DFT (PBEsol) gives the ledge along [0001] on the (10-10)-oriented surface of Co [P63/mmc] (vicinal surface: (4-1-30), unreconstructed, step height: one layer, terrace width: 8.6 Å, terrace termination: short d12, edge termination: 2nd lowest PBEsol energy, min. CN: 5 (Co)) (remark: such dipoles came out smaller than the few measured ones) a dipole moment per step-edge period μ_step (positive for a work function decrease) of 0.340 D.

RPBE//rev-vdW-DF2 gives the reaction Ru(C6H6)(chd)(g) + 6 Al(C2H5)3(g) → RuAl6(s) + 2 C6H6(g) + 9 C2H4(g) + 9 C2H6(g) + H2(g) (chd: 1,3-cyclohexadiene) (remark: this method missed its lab check, putting depositions too far uphill) a ZPE-uncorrected reaction energy (electronic energies only) of -4.06 eV, a Gibbs free energy of reaction at 200 °C and 1 bar partial pressure of each gas of -12.89 eV, a Gibbs free energy of reaction at 300 °C and 1 bar partial pressure of each gas of -14.59 eV and a Gibbs free energy of reaction at 400 °C and 1 bar partial pressure of each gas of -16.24 eV.

DFT (PBEsol) gives the band of the antisymmetric deformation of SnH3 bonded to Si (2 modes per cell) at the reacting site after the step SnH4(g) → SnH3* + H* (at two bonded surface atoms (bare Si and bare Si)) on otherwise H-covered Si(110) (1.3 nm² cell) (remark: the product may have lower forms) a harmonic freq. (intensity-weighted avg.) of 683 cm^-1.

r²SCAN ΔSCF on r²SCAN+rVV10 geometries predicts that a C atom (in C4H13HfO4; bonded to 3 H and O; C-O 1.44 Å) of reacted Hf(OMe)4 (turned into C4H13HfO4 (with H from the slab, on O)) on amorphous SiO2 with surface densities of 2.1 OSi(CH3)3 and 2.1 OH per nm² (surface concentration Γ = 0.69 nm⁻²) (remark: not checked against measurements; one small patch, and a learned potential made the glass; the surface is metastable, as it has a lower form; other products may be lower) has a C 1s XPS chemical shift from C bound to 3 H and one O in gas-phase hafnium(IV) methoxide of -0.43 eV, an initial-state part of the C 1s shift (relative to C bonded to 3 H and O in gaseous Hf(OMe)4) of 0.42 eV and a final-state (screening) part of the C 1s shift (relative to C bonded to 3 H and O in gaseous Hf(OMe)4) of -0.85 eV.

HSE06 hybrid DFT gives a Mg–B defect pair (MgB–BN) in hexagonal BN (at the measured lattice, charge 0, spin 1/2, about C1 symmetry, nucleus: N with 3 B at 1.41 to 1.46 Å, 2.67 Å from the atom with the most spin) a ¹⁴N HFC principal value Aii (lowest in magnitude) of -0.47 MHz, an intermediate-magnitude principal value of the ¹⁴N hyperfine tensor of -1.00 MHz, a principal ¹⁴N hyperfine coupling constant of largest magnitude of 4.14 MHz and a core spin-polarisation contribution to the ¹⁴N Fermi contact term of -1.61 MHz.

LAK on r²SCAN geometries gives a Zn atom (bonded to 4 O; 2.82 Å from the defect) at interstitial H (charge +1; as a hydroxyl; nearest metals Ga at 2.5 Å, Zn at 2.5 Å, Zn at 2.8 Å, Ga at 3.0 Å and Zn at 3.3 Å) in non-crystalline Ga-Zn oxide of metal composition Ga:Zn = 1:2 (remark: such values missed their lab check; a learned potential made the glass; includes a lasting rearrangement of the glass) a ⁶⁷Zn quadrupolar coupling constant C_Q of -12.3 MHz.

r2SCAN meta-GGA predicts that a freestanding 3 nm (010) film of NiSi [Pnma] (slab of 18 atomic layers, ordered N adlayer (3.5 atoms/nm²) on the top surface, 300 K, transport along [001]) (remark: not checked against measurements) has a ballistic conductance per unit width of 14.0 G₀/nm, a specific ballistic conductance Gb/A of 0.362 ×10¹⁵ S/m², a ratio of ballistic conductance per cross-sectional area to that of the bulk of 0.721, an electrical conductivity normalized to the bulk value for the same constant relaxation time of 0.486 and a ballistic conductance relative to the clean film along the same crystal direction of 0.870.

ωB97M-V/C-PCM//B3LYP-D4 predicts that H2PO4⁻-induced splitting of TaO(OH)2-OTaO(OH)2 (Ta2O5 model cluster) at its Ta–O bond under aqueous conditions (3 added explicit waters, c(etchant) = 1 mol/L, via initial addition of the new group to the metal) (remark: this method missed its lab check; the metal has fewer neighbors than in many solids, so may react far more easily than its film; the metal may hold too few waters; ωB97M-V's barriers on metals are below measured ones; forms with a further bridge, which can be much lower, were left out) has a Gibbs free energy barrier at 25 °C (largest rise from the reactants or any preceding minimum, including off-path minima) of 77.0 kJ mol⁻¹ and a log10 of the pseudo-first-order Eyring rate constant per bond in s⁻¹ at 25 °C and 1 mol/L etchant of -0.7.

DFT (PBEsol) gives a monolayer of SnS-type PbSnSe2 whose upper sublayer holds Sn and Se and whose lower sublayer holds Pb and Se (without the polar distortion, at its own equilibrium lattice) (remark: not checked against measurements) a relative energy (polar phase set to zero) of 0.17 meV per 4-atom cell.

HSE06 hybrid DFT predicts that interstitial H in amorphous In-Ge oxide (In:Ge = 5:1) (155-atom sample no. 1) (remark: a learned potential made the glass; the activation energy is too high, to judge by measurements on In-Ga-Zn oxides) has a long-range migration enthalpy Em from the ground-state site, q = +1 of 0.92 eV.

LAK on r²SCAN geometries predicts that a Ga atom (bonded to 5 O at 1.79 to 2.08 Å) in non-crystalline Ga-Zn oxide of metal composition Ga:Zn = 5:1 (defect-free quenched configuration #4) (remark: such values missed their lab check; a learned potential made the glass) has a C_Q(⁷¹Ga) of -11.6 MHz.

r²SCAN+rVV10 gives layered hexagonal (held flat) GaN with Sr on 16.7% of the cation sites and Sn on 16.7% of the cation sites (stress-free, one quasi-random Ga32Sr8Sn8N48 cell) an ECN of Ga of 3.6, an average length of bonds to Ga of 1.964 angstrom, an ECN of Sr of 4.7, an average length of bonds to Sr of 2.430 angstrom, an ECN of Sn of 4.4 and an average length of bonds to Sn of 2.116 angstrom.

ωB97M-V//r²SCAN+rVV10 predicts that the ligand transfer F* + SiCl4 → Cl* + SiFCl3, which hands Cl to a top In atom (originally bonded to 6 F; already with 1 Cl in place of as many F) on (01-12) InF3 surface (surface area of 1.17 nm² per cell) (remark: not checked against measurements; other bonds change too; the product has a lower form) has a net reaction energy including product desorption, relative to the separated reactants of -0.04 eV and an E_des of the gaseous product of 0.91 eV.

r²SCAN+rVV10 gives OH adsorbed on bare β-Si3N4(10-10) (coverage 0.76 per nm², intact) a distortion energy of the surface on adsorption of 0.98 eV, an E_def(adsorbate) of 0.01 eV, an interaction energy of adsorbate and substrate frozen in their adsorbed geometries of -6.61 eV, a nonlocal correlation contribution to the adsorption energy (dispersion) of -0.04 eV, a ΔE_ZPE on adsorption of 0.15 eV and a highest harmonic wavenumber of the adsorbate of 3842 cm^-1.

r2SCAN meta-GGA gives InGaZnO4 (R3m) with Sn on 4% of the Zn sites (4.9×10²⁰ cm⁻³) (crystal with Ga and Zn in separate layers, periodic array of neutral dopants, at the undoped r2SCAN lattice, site symmetry 3m) (remark: not checked against measurements) an avg. NN bond length at the Sn atom of 2.013 angstrom, a shortest bond length around Sn of 2.012 angstrom, a maximum Sn–ligand bond length of 2.014 angstrom, a displacement of the Sn atom from its ideal lattice site of 0.06 angstrom and a mean nearest-neighbour distance at the substitution site in the pristine host of 1.987 angstrom.

PW6B95-D3(BJ)//ωB97X-D3(BJ) gives gas-phase HF activation by RhCl(CO) through oxidative addition to yield RhHClF(CO) (remark: the same calculation in ωB97M-V missed its lab check on activation energies) an activation enthalpy at 298 K relative to the separated reactants on the singlet surface of 50.0 kJ mol⁻¹.

r2SCAN meta-GGA gives an O atom (bonded to 2 Ga and 1 Zn; 3.34 Å from the defect) at an O vacancy (charge 0; the missing O was bonded to 1 In, 1 Ga and 1 Zn; nearest metals Ga at 1.7 Å, Zn at 1.9 Å, In at 2.4 Å, Zn at 3.0 Å and Zn at 3.5 Å) in amorphous In-Ga-Zn-O (In:Ga:Zn = 4:2:3) (remark: such values missed their lab check; a learned potential made the glass) a ¹⁷O NMR quadrupolar coupling parameter C_Q of 4.58 MHz and an electric field gradient asymmetry parameter of 0.35.

rev-vdW-DF2 gives surface-bound SiBrI2 on silicon-terminated Mo5Si3(110) (remark: this method missed its lab check) a formation energy w.r.t. HBr(g) + SiH4(g) + HI(g) + H2(g) of -3.92 eV.

DD-PBE0 gives interstitial H in amorphous In-Ga-Sn-Zn oxide (In:Ga:Sn:Zn = 2:1:1:2) (145-atom sample no. 5, Fermi level at the conduction band minimum, against ½H2) (remark: a learned potential made the glass; the activation energy is too high, to judge by measurements on In-Ga-Zn oxides) an E_form,min + E_mig (long-range), charge +1 of 0.35 eV.

HSE06 hybrid DFT predicts that an O vacancy near the interface of SiO2 on Si0.75Ge0.25(001) strained to Si (0.9 Å into the Si0.75Ge0.25 from interface 1, total charge 0, reaction: Si-Si + H2O → Si-OH + H-Si) (remark: one path at one site in one model; the bonds that change differ from those named; not checked against measurements) has a transition-state energy relative to the isolated neutral site and gas-phase H2O of 0.44 eV and an energy of the final state with respect to the neutral site plus free H2O of -0.98 eV.

PBEsol on HSE06 geometries predicts that Tc on the Ge site (TcGe) in rutile GeO2 [P42/mnm] (charge +1, spin 1, about C2h symmetry, nucleus: Ge with 6 O at 1.85 to 1.91 Å, 2.93 Å from the atom with the most spin, mean of 2 alike) (remark: the ground state is unsure) has a ⁷³Ge quadrupolar coupling constant of 13.8 MHz and a net unpaired spin inside the atomic Voronoi polyhedron of 0.017 electrons.

optB88-vdW//rev-vdW-DF2 predicts that TaI(ads) on Al3Ta(110) with Al termination and a precoverage of 17.2 Al/nm² (in-plane cell area 1.4 nm²) (remark: the same calculation in rev-vdW-DF2 missed its lab check on clean surfaces; the surface itself rearranges; an adsorbed state may be short-lived) has a formation energy w.r.t. Ta(s) + HI(g) + H2(g) of -0.36 eV and a change in adsorbate binding energy from the clean surface (positive = weakened, negative = strengthened) of -0.02 eV.

r²SCAN-D4/SMD//B3LYP-D4 predicts that the aqueous cleavage of the Hf-O bond of Hf(OH)3-OAl(OH)2(H2O) (a cluster model of doped or mixed HfO2) by water (3 extra explicit H2O, pure water, hydrolysis reaction) (remark: this method missed its lab check; includes the metal's uptake of water; the metal may hold too few waters; forms with a further bridge, which can be much lower, were left out) has a Gibbs energy of the activated complex for hafnium–oxygen bond rupture minus that of the isolated reactants at 25 °C of -31.0 kJ mol⁻¹.

r²SCAN+rVV10//rev-vdW-DF2 gives the reaction Ru(acac)3(g) → Ru(s) + 9/2 C2H4(g) + 6 CO(g) + 3/2 H2(g) (acac: acetylacetonate) (remark: this method missed its lab check, putting depositions too far uphill) a ZPE-uncorrected reaction energy (electronic energies only) of 11.28 eV, a Gibbs free energy of reaction at 200 °C and 1 bar partial pressure of each gas of 2.01 eV, a Gibbs free energy of reaction at 300 °C and 1 bar partial pressure of each gas of 0.31 eV and a Gibbs free energy of reaction at 400 °C and 1 bar partial pressure of each gas of -1.37 eV.

r2SCAN meta-GGA predicts that a Ga atom (bonded to 4 O; 3.34 Å from the defect) at an O vacancy holding one H (charge -1; as H on metal; the missing O was bonded to 1 In, 1 Ga and 1 Zn; nearest metals Zn at 1.7 Å, Ga at 1.7 Å, In at 2.3 Å, In at 2.8 Å and Zn at 3.2 Å) in amorphous In-Ga-Zn oxide (In:Ga:Zn = 2:1:3) (remark: not checked against measurements; a learned potential made the glass; it may ionize in a larger cell; metals trap two of the electrons, and in HSE06 such forms are almost never as stable as charge +1; without the cell's charged background, about 0.2 eV higher per unit of positive charge; with the core hole its sign may differ) has a Ga 1s binding energy shift without final-state effects, relative to the Ga average in the defect-free film of -0.15 eV and an initial-state gallium 1s core-electron binding energy minus that of the same atom without the defect of 0.05 eV.

optB88-vdW//rev-vdW-DF2 predicts that the reaction AlH(acac)* → Al(acac)* + H* on Al/Ru-terminated RuAl(110) (acac: acetylacetonate) (remark: this method puts whole depositions too far uphill) has a ΔE_rxn (species adsorbed separately) of 0.22 eV.

r²SCAN+rVV10 predicts that the reaction Nb-O + CH3OH → Nb-OCH3 + H-O of one molecule with one Nb-O bond in amorphous Nb2O5 (at one 3.39 Å bond picked for a low transition state, with the attacked Nb bonded to 5 O, and the leaving O to 2 Nb at angles of 113° and 134° to the bond, with the molecule beside it, before it reacts) (remark: a learned potential made the glass; other bonds change too) has a distance between the attacked Nb and the leaving O of 3.36 angstrom, an interatomic distance from the attacked Nb center to the O of the reacting molecule of 2.27 angstrom, an internuclear distance r from the transferred H to the O of the attacking molecule of 1.06 angstrom and a distance between the leaving O and the transferred H of 2.62 angstrom.

r²SCAN+rVV10 predicts that the reaction O-H* + O-Mg(C5H5)* → (O)2Mg* + CpH (later ligand exchange; following O-H* + MgCp2 → O-Mg(C5H5)* + CpH; the grafted Mg is bonded to two O and one OH of the surface) on hydroxylated monoclinic HfO2(-111), with 2.3 terminal OH and 2.3 bridging OH per nm² (1.31 nm² cell) has a post-step minus pre-step surface dipole moment per cell (outward positive, any released gas excluded) of 0.58 e Å.

r²SCAN+rVV10 gives a Si atom (in C2H6Si; bonded to 2 C, and to 3 Ta of the surface) of reacted SiMe3Cl (split into C2H6Si (on Ta), CH3 (on Ta) and Cl (on Ta)) on bare θ-TaN(0001), ending in Ta (surface concentration Γ = 1.12 nm⁻²) (remark: the surface is metastable, as it has a lower form; other products may be lower) a minimum Si–C bond length of 1.88 angstrom, a max. Si-C bond distance of 1.91 angstrom, a closest Si–Ta contact distance to the surface of 2.62 angstrom, a largest Si(adsorbate)–Ta(surface) bond distance of 2.66 angstrom and a perpendicular height above the outermost heavy atom of the adsorbate-free substrate of 2.1 angstrom.

ωB97M-V/C-PCM//B3LYP-D4 predicts that rupture of the Si–O bond of SiF3-OSi(OH)3 (a molecular model of SiO2) by F⁻-assisted water attack in aqueous medium (3 additional explicit H₂O, etchant at 1 mol L⁻¹, associative reaction path) (remark: this method missed its lab check) has a ΔG of the product complex vs. separated reactants (25 °C) of -24.9 kJ mol⁻¹.

HSE06 on r²SCAN geometries predicts that an Mg atom inserted into amorphous SiOCN containing 11% H (q = +1, midgap Fermi level, mean over the most stable site in each supercell) (remark: not checked against measurements; the glass is a bond-switching model; charge or spin leaves the guest in some cells; the glass settled further in some cells) has a formation energy with μ_Mg set to the energy of an isolated Mg atom of -1.22 eV.

LC-ωPBE-D3(BJ)/SMD//B3LYP-D4 predicts that the aqueous oxidation of the Si-Si bond of SiH(OSiH3)2-SiH3 (a cluster model of silicon's native oxide) by H2O2 with F⁻ (3 extra explicit H2O, preassociated etchant at 1 mol/L, multistep oxidation) (remark: this method missed its lab check; the change with temperature is unreliable) has a decadic logarithm of the Eyring–Polanyi rate per bond in s⁻¹ at 80 °C with the pre-formed etchant complex at 1 mol dm⁻³ of -3.3.